Simulation summary

[GGA-PBEsol] Sr6AsP2At3 [C2/m], -1% uniaxial strain along [100]: V/N = 34.9 Å³/atom
[HSE] FeCo4Pt6Zn [Pmm2] (remark: doubtful: the cell isn't fully relaxed): V/N = 14.2 Å³/atom
[r2SCAN+rVV10] YNi2Ge2 [P4/nmm]: V/N = 15.6 Å³/atom
[PET-OMat-S (machine-learned potential)] SmNiRuGe2 [I-4m2], at 3 GPa: V/N = 17.0 Å³/atom